First-principles data

r2SCAN molecular dynamics predicts that one impact of a neutral 25 eV He atom on clean W(100) (target at 0 K, bombarded at normal incidence, line of incidence 0.70 Å from W in the surface plane and 1.64 Å from W 1.5 Å beneath it, depth zero at the highest host atom, negative on the vacuum side) (remark: one trajectory, not a mean) has a depth of the projectile (at 10.8 fs) of -0.55 Å, a depth of the projectile (at 12.8 fs) of -0.49 Å, a depth of the projectile (at 19 fs) of -0.53 Å, a depth of the projectile (at 25 fs) of -0.88 Å, a depth of the projectile (at 31.1 fs) of -1.82 Å and a depth of the projectile (at 36.9 fs) of -3.15 Å. CCSD(T)//ωB97X-D3(BJ) predicts that gaseous Zr(NH2)3 (name: triamidozirconium) (remark: not checked against measurements) has a vertical ionization energy of 5.85 eV, an adiabatic ionization energy of 5.82 eV, an adiabatic electron affinity of 0.31 eV and an anion vertical detachment energy of 0.49 eV. optB88-vdW//rev-vdW-DF2 predicts that the reaction CH3NCH2O* → CH3NCH2* + O* on Cu(111) (remark: the same calculation in rev-vdW-DF2 missed its lab check) has an activation barrier from the adsorbed reactant of 0.60 eV. r2SCAN+rVV10 predicts that the reaction O(surface) + H2S(g) → S(surface) + H2O(g) on S-substituted monoclinic ZrO2(-111) (5.3 O/nm² replaced, initially bare surface) (1.33 nm² slab cell) (remark: not checked against measurements) has a mean reaction energy (from zero up to this coverage) of 0.10 eV and a mean reaction energy (from 3.0 per nm² up to this coverage) of 0.45 eV. r2SCAN ΔSCF gives the metal atom (of those within 4 Å) whose 1s level changes most at an O vacancy (charge +2) in amorphous In-Zn-O with In:Zn = 1:3 (remark: not checked against measurements; a learned potential made the glass; without the cell's charged background, about 0.2 eV higher per unit of positive charge; some sites include a lasting rearrangement of the glass) a core-level Zn 2p binding-energy shift (relative to its element's mean in the defect-free film, mean over 15 sites where that is Zn) of 0.40 eV, a core-level Zn 2p binding-energy shift (relative to its element's mean in the defect-free film, lowest of 15 sites where that is Zn) of 0.01 eV, a core-level Zn 2p binding-energy shift (relative to its element's mean in the defect-free film, highest of 15 sites where that is Zn) of 0.65 eV, a core-level Zn 2p binding-energy shift (relative to its element's mean in the defect-free film, mean over the 7 sites where it's bonded to 3 O) of 0.53 eV and a core-level Zn 2p binding-energy shift (relative to its element's mean in the defect-free film, mean over the 8 sites where it's bonded to 4 O) of 0.29 eV. PBE0-D3(BJ) predicts that the gas-phase reaction Sc(OMe)3 → ScH(OMe)2 + HCHO (remark: not checked against measurements) has a reaction enthalpy at 298 K of 274.5 kJ/mol and a reaction entropy at 298 K and 1 bar of 144 J/(mol K). r2SCAN+rVV10 predicts that AlN(10-10), with one OH on each top Al and one H on each top N, after replacing 1.1 OH per nm² by F (0.93 nm² cell) (remark: from a provisional projection; the starting surface has a lower form) has a mean F-Al ICOHP (added F bonded to 1 Al) of -7.49 eV and a mean F-Al bond order ICOBI (added F bonded to 1 Al) of 0.59. RPBE//rev-vdW-DF2 predicts that AlBr3(a) → AlBr2(a) + Br(a) on the Mo(111) facet (remark: this method puts whole depositions too far uphill) has a reaction energy (each species adsorbed separately) of -0.36 eV. HSE06 on r2SCAN geometries gives an H atom (neighbours Zn at 1.75 Å (which has 3 O), Zn at 1.78 Å (3 O), Ga at 2.05 Å (3 O); nearest O at 2.48 and 2.53 Å; H at 2.20 Å) at an O vacancy holding two H (charge 0; as two H on metals; the missing O was bonded to 1 In, 1 Ga and 2 Zn; nearest metals Ga at 1.8 Å, Zn at 2.0 Å, In at 2.2 Å, Zn at 2.3 Å and In at 3.6 Å) in InGaZnO4 (amorphous, quench rate = 270 K/ps) (remark: such values missed their lab check, which had only other elements; a learned potential made the glass) a quadrupole coupling C_Q of ²H of -0.040 MHz and a field-gradient asymmetry η of 0.23. ωB97M-V//ωB97X-D3(BJ) predicts that gaseous RhI (name: rhodium monoiodide) (remark: not checked against measurements; probably a little low, as the bonds to iodine come out too short) has a vertical electron affinity of 1.67 eV and an anion vertical detachment energy of 1.67 eV. r2SCAN+rVV10//rev-vdW-DF2 predicts that Ir(cyclo[CCH2CH2CHCHCH2CH2CH])(EtCp) adsorbed on Ir(111) (remark: the same calculation in rev-vdW-DF2 missed its lab check) has a formation energy (against Ir(s), CH4(g) and H2(g)) of 13.24 eV. a collision-limit estimate on ωB97M(2)//PBE0-D3(BJ) predicts that the gas-phase reaction PdI2 → PdI + I (remark: not checked against measurements) has a log10 of an upper bound on the high-pressure rate constant in s⁻¹ (200 °C) of -3.5, a log10 of an upper bound on the high-pressure rate constant in s⁻¹ (300 °C) of -0.1 and a log10 of an upper bound on the high-pressure rate constant in s⁻¹ (400 °C) of 2.3. HSE06-D3(BJ)//r2SCAN+rVV10 with a ωB97M-V cluster correction gives the etch step (*O)SiF3 + FNO(g) → *ONO + SiF4(g) (FNO breaking the last Si-O back bond; once the site has reacted with 1 HF) on α-quartz SiO2(0001) at a coverage of 9.7 F nm⁻² (A_cell = 1.44 nm²) (remark: not checked against measurements) an adsorption energy before reaction (negative if bound) of -0.14 eV, a reaction energy (from the separated reactants to the separated products) of -0.01 eV, a reaction energy (from the separated reactants to the adsorbed products, before desorption) of -0.23 eV and a desorption energy of the gaseous product of 0.22 eV. rev-vdW-DF2//r2SCAN+rVV10 gives SiH(NMe2)3 adsorbed on hydroxylated monoclinic HfO2(-111), with 2.3 terminal OH, 2.3 bridging OH and 2.3 H2O per nm² (adsorbed as the whole molecule, 0.76 per square nanometre) (remark: not checked against measurements) an adsorption energy (negative if bound) of -0.79 eV. ωB97X-D3(BJ) predicts that gaseous AlMe(SMe) (name: (methanethiolato)(methyl)aluminium) has a Hirshfeld charge on the Al atom of 0.34 e, a Hirshfeld charge on the methyl ligand of -0.17 e, a Hirshfeld charge on the methanethiolato ligand of -0.17 e, a Hirshfeld spin population on the Al atom of 0.75, a Hirshfeld spin population on the methyl ligand of 0.12 and a Hirshfeld spin population on the methanethiolato ligand of 0.13. DFT-r2SCAN predicts that vacancy-assisted Ag migration in ruthenium (Ru) [P6_3/mmc] (replacing ruthenium, with a ruthenium-site vacancy as its partner) has a Bader charge of Ag (at the transition state) of -0.11 e, a magnetic moment of Ag (at the transition state) of 0.0 μB, a relaxation volume (at the transition state) of 1.8 Å³ and a shortest Ag-Ru distance (at the transition state) of 2.66 Å. r2SCAN+rVV10 predicts that the reaction O-H* + RuCpEt(CO)2 → O-RuEt(CO)2* + CpH (RuCpEt(CO)2 = dicarbonyl(cyclopentadienyl)(ethyl)ruthenium) on a-Al2O3 (7.2 OH/nm²) (in-plane cell area 1.11 nm²) (remark: one patch of a glass that a learned potential made; the slab has a lower form) has a zero-point correction to the transition-state energy (relative to the separated reactants) of -0.10 eV. PBEsol on r2SCAN+rVV10 geometries predicts that a short-circuited TiN(111)/Hf0.5Zr0.5O2(001)/TiN(111) capacitor with a polar Pca2_1 film and Ti-terminated electrodes (8 cation planes thick, ordered alloy, rock-salt TiN strained to fit the film, abrupt single-domain model, polarization counted from cubic fluorite, with Ti in place of all the outermost cations at its top interface, polarized away from the top interface) (remark: not checked against measurements; the film became distorted at an interface; the reference film became distorted at an interface) has a shift of the top interface's electron barrier from the stoichiometric interface's of 0.40 eV. RPBE on r2SCAN+rVV10 geometries predicts that single Ir atom on suspended graphene with a one-ring pore (six C atoms removed) and O substituted at its 6 rim sites (remark: not checked against measurements; assumes that the spin changes freely; a lower state that displaces an atom of the sheet isn't counted) has a barrier to pass through the sheet from its deepest site of 2.03 eV. rev-vdW-DF2 predicts that NH2 on the (111) surface of rhodium precovered with 6.0 chlorine atoms per nm² (slab cell with a surface area of 1.01 nm²) has a shortest bond from adsorbate N to surface Rh of 2.05 Å and a longest N-H bond length within the adsorbate of 1.03 Å. r2SCAN+rVV10 with HSE06 band edges predicts that In on Hf's site in 1T-HfS2 [P-3m1] (remark: a further charge may be stable; this method missed its lab check) has a highest stable charge of 0.00 e and a lowest stable charge of -1 e. LAK on r2SCAN geometries predicts that an O atom (bonded to 4 In; 3.14 Å from the defect) at an O vacancy holding one H (charge +1; as H on metal; the missing O was bonded to 3 In and 1 Zn; nearest metals Zn at 2.1 Å, In at 2.1 Å, In at 2.6 Å, In at 3.1 Å and In at 3.2 Å) in amorphous In-Zn-O with In:Zn = 1:2 (remark: such values missed their lab check; a learned potential made the glass) has a quadrupole coupling C_Q of ¹⁷O of 4.11 MHz. r2SCAN with a full core hole gives an O atom (neighbours In at 2.10 Å (which has 6 O), In at 2.12 Å (5 O), In at 2.14 Å (6 O)) in non-crystalline In–Ga–Zn oxide with [In]:[Ga]:[Zn] = 3:1:1 (pristine structure from quench run 3, 1 eV line broadening, absolute energy scale set by the measured peak of ZnO) (remark: such values missed their lab check; a learned potential made the glass) an onset of the O K-edge absorption (where the cross-section reaches 0.25 Mb) of 531.23 eV, a centroid of the O K-edge absorption (over 528 to 548 eV) of 538.21 eV, a peak energy of the O K-edge absorption (1st of 3 peaks) of 533.2 eV, a peak energy of the O K-edge absorption (2nd of 3 peaks) of 535.6 eV and a peak energy of the O K-edge absorption (3rd of 3 peaks) of 538.8 eV. ωB97X-D3(BJ) gives gaseous SiH2(NEtMe)⁻ (singlet, anion of: (ethylmethylamido)dihydridosilicon) a Hirshfeld charge on the Si atom of -0.26 e, a least positive Hirshfeld charge on one lone H on the central Si of -0.17 e, a most positive Hirshfeld charge on one lone H on the central Si of -0.16 e and a Hirshfeld charge on the ethylmethylamido ligand of -0.41 e.